## NiPtRu6 [P4/nmm]
DFT (PBEsol) results
D(E) averaged from about 0.4 eV below to about 0.4 eV above E_F: 1.158 states/eV per atom

## TiMo3V2N6 [P3m1]
vdW-DF2 results
D(E) averaged from about 0.4 eV below to about 0.4 eV above E_F: 0.560 states/eV per atom

## AgIrPt4Al8 [P2/m, monoclinic]
DFT (PBEsol) results
D(E) averaged from about 0.4 eV below to about 0.4 eV above E_F: 0.262 states/eV per atom
shear modulus (VRH average): 69.91 GPa
Young's modulus E in the Hill approximation: 183.8 GPa
Hill-averaged Poisson ratio: 0.314
aggregate compressional wave velocity V_P: 5.088 km s⁻¹
polycrystalline transverse sound velocity: 2.648 km s⁻¹

## NbW3S4Se4 [Imm2, orthorhombic], uniaxial strain ∥ [001]: +1%
rVV10 results
D(E) averaged from about 0.4 eV below to about 0.4 eV above E_F: 0.337 states/eV per atom
elastic strain energy: 1.142 meV/atom
σ_uniaxial (tensile > 0): 1.668 GPa

## LaFe3Ge2 [P6_3/mmc, hexagonal], ferromagnetic
vdW-DF2 results
D(E) averaged from about 0.4 eV below to about 0.4 eV above E_F: 0.877 states/eV per atom
near-E_F spin polarization: -29.28 %
maximum local spin moment: 2.502 μB

## Ca2PtRhSi2 [P2_1/m, monoclinic], +1.5% biaxial (001) strain at constant perpendicular cell length
DFT (r2SCAN) results
D(E) averaged from about 0.4 eV below to about 0.4 eV above E_F: 0.547 states/eV per atom
elastic strain energy: 4.206 meV/atom
mean in-plane stress σ_∥ (positive = tensile): 2.163 GPa

## FePt6Ni [P4/mmm, tetragonal]
DFT (r2SCAN) results
D(E) averaged from about 0.4 eV below to about 0.4 eV above E_F: 1.220 states/eV per atom
maximum local spin moment: 3.488 μB

## MnFe8Ni3 [Pmmm, orthorhombic], at 2.5 GPa
OFR2 results
D(E) averaged from about 0.4 eV below to about 0.4 eV above E_F: 0.877 states/eV per atom
near-E_F spin polarization: -48.58 %
maximum local spin moment: 3.287 μB